Relaxed structures from a DFT study of these cases:
- an O vacancy with added 2 H near the interface of amorphous La2O3 on amorphous SiO2
- an O vacancy near the interface of amorphous La2O3 on amorphous SiO2

They can include metastable forms and reference structures, such as a clean host or a free molecule. Learned potentials proposed many of the starting structures, and made any amorphous part.

A periodic cell (H2La36O123Si35, charge +3, net moment 1 μB), relaxed in HSE06:
196
Lattice="11 0 0 0 11 0 0 0 26.0342" pbc="T T T"
La 1.184 0.739 0.248
O 4.763 5.731 0.341
O 5.843 8.099 0.271
O 0.942 7.93 0.361
O 7.306 10.809 0.508
O 2.728 3.244 0.707
La 10.37 6.054 0.668
O 9.849 0.389 0.845
La 8.568 2.851 0.762
O 0.081 3.324 0.797
O 2.934 10.479 1.006
O 6.041 3.169 1.523
La 2.733 6.71 1.462
O 8.691 4.926 2.112
La 7.152 9.039 2.393
O 5.316 10.516 2.418
O 0.757 5.947 2.547
O 1.198 1.005 2.666
La 6.322 5.214 2.73
O 8.539 2.022 2.88
La 2.439 3.269 3.125
O 9.437 8.778 3.061
O 3.966 5.367 3.333
O 2.663 8.159 3.268
La 2.939 10.575 3.253
La 9.999 0.163 3.362
La 6.205 1.454 3.556
O 3.808 1.729 3.943
O 6.33 7.481 3.93
La 0.219 7.63 4.035
La 9.559 3.931 4.156
O 7.648 10.531 4.437
O 6.977 3.985 4.553
O 1.058 3.48 4.924
La 4.024 7.186 4.924
O 0.785 10.119 5.08
O 9.983 1.709 5.179
O 10.096 5.769 5.57
O 1.742 7.327 5.835
La 7.457 8.796 5.903
O 5.958 1.494 6.005
La 0.999 1.324 6.228
La 5.552 3.851 6.392
La 1.391 5.091 6.542
La 8.243 1.343 6.579
O 5.188 8.639 6.626
O 3.837 5.462 6.695
La 0.992 8.931 7.22
O 9.461 8.38 7.349
O 8.498 3.419 7.655
La 8.969 5.999 7.742
O 7.36 10.425 7.656
La 4.987 10.793 7.687
O 1.516 2.975 7.841
O 10.332 0.76 7.91
O 2.563 10.635 7.91
O 6.494 5.436 7.967
O 5.165 2.559 8.525
O 0.087 5.434 8.458
La 4.619 6.925 8.656
O 2.297 7.772 8.873
La 10.412 3.003 9.17
La 9.201 10.08 9.168
La 3.138 3.154 9.448
La 6.985 3.619 9.522
O 4.867 9.327 9.773
O 8.88 4.929 10.089
O 3.403 5.424 10.067
O 8.565 1.833 10.203
O 0.117 9.141 10.333
La 2.467 9.749 10.266
La 1.206 6.247 10.352
O 1.089 3.642 10.736
O 2.831 1.185 10.976
O 6.056 6.504 11.107
H 3.709 1.051 11.357
O 8.372 10.129 11.44
La 6.396 8.767 11.481
O 2.899 7.707 11.764
O 4.049 3.477 11.999
O 6.674 3.475 12.115
La 8.357 5.593 12.098
O 5.493 1.085 12.329
La 8.407 1.337 12.322
H 2.483 8.274 12.449
La 4.274 5.968 12.464
Si 5.34 2.768 12.599
O 10.722 6.494 12.601
La 10.234 9.014 12.551
O 10.921 1.308 12.733
La 1.697 2.802 12.651
O 1.678 9.703 12.874
O 9.191 3.577 13.117
O 1.895 5.134 13.134
O 8.22 7.793 13.229
O 5.742 7.656 13.702
Si 0.614 5.852 13.81
O 3.67 0.112 14.037
Si 5.082 0.829 13.954
O 5.033 2.449 14.206
Si 2.279 10.25 14.249
O 9.632 10.695 14.162
Si 10.748 0.82 14.298
Si 7.161 7.707 14.473
O 6.372 0.139 14.595
Si 9.632 3.628 14.659
O 10.783 4.787 14.737
O 1.081 7.06 14.806
O 1.218 0.34 14.871
O 10.284 2.191 15.088
O 2.72 9.018 15.207
O 3.602 6.385 15.314
O 7.559 6.382 15.344
O 7.368 8.936 15.508
O 8.316 3.943 15.568
Si 2.395 7.493 15.64
O 5.696 4.778 16.029
Si 6.834 10.364 15.978
Si 7.312 5.049 16.228
Si 4.279 5.415 16.493
O 7.921 0.236 16.774
O 3.173 4.282 16.841
O 5.484 10.239 16.85
O 2.217 7.468 17.242
O 1.035 2.85 17.654
O 7.67 5.081 17.815
O 4.524 6.378 17.768
Si 8.379 1.074 18.08
O 9.979 1.292 18.053
O 7.637 2.511 18.142
Si 2.455 3.496 18.07
Si 3.411 7.421 18.351
Si 5.272 9.873 18.415
O 3.477 2.328 18.508
O 4.042 8.868 18.556
Si 10.83 2.517 18.692
O 9.822 3.788 18.83
Si 8.202 3.889 18.8
O 6.661 9.187 18.933
O 4.914 0.222 19.222
O 2.048 4.485 19.29
O 8 0.33 19.455
Si 3.797 1.278 19.694
O 2.872 6.9 19.753
Si 7.678 9.859 20.009
O 2.461 0.485 20.145
O 0.42 2.121 20.155
O 7.677 4.028 20.326
O 9.096 9.127 20.29
Si 2.544 5.486 20.448
O 4.373 2.148 20.934
Si 1.148 0.934 20.993
O 3.878 4.809 21.047
O 0.418 8.158 21.235
O 0.084 10.741 21.156
Si 10.324 9.335 21.349
O 6.778 9.951 21.344
O 1.504 5.836 21.647
Si 4.412 3.503 21.799
Si 7.474 3.787 21.905
Si 1.389 7.352 22.245
O 5.901 3.806 22.291
O 2.931 7.918 22.295
O 1.712 1.441 22.43
O 8.026 2.349 22.459
O 8.122 5.016 22.727
O 9.644 9.276 22.811
Si 6.344 9.916 22.864
O 3.538 3.279 23.16
O 4.812 9.502 23.21
O 6.453 0.397 23.504
Si 3.892 8.195 23.538
Si 2.514 2.092 23.669
O 7.231 8.835 23.666
Si 7.556 1.569 23.809
O 0.88 7.543 23.77
O 4.851 6.984 23.997
Si 8.803 8.587 23.974
Si 8.299 5.559 24.23
O 9.058 7.009 24.183
O 8.804 0.822 24.558
O 1.355 2.823 24.584
O 3.395 1.221 24.7
O 0.879 10.078 24.772
O 6.905 2.567 24.878
O 3.04 8.549 24.89
O 6.887 5.83 25.019
Si 1.338 8.587 24.98
O 9.17 4.639 25.184
Si 5.611 6.761 25.435
O 9.116 9.259 25.412
La 4.892 3.458 25.636
O 1.45 5.333 25.78
Si 8.76 10.79 25.858
Si 1.373 3.757 25.959
La 4.837 10.417 26.005
